When LiCrTe2 [No. 187] is calculated with DFT (r2SCAN), the energy of formation is -0.53 eV per atom.
When TiOSe [No. 198] is calculated with r²SCAN+U, the energy of formation is -2.04 eV per atom.
We ran DFT (r2SCAN) on Sc3O4 [No. 227] and found that its energy of formation is -3.57 eV per atom.
When Sr2La2HgZnTl2 [P-4m2] is calculated with DFT (r2SCAN), the energy of formation is -0.48 eV per atom.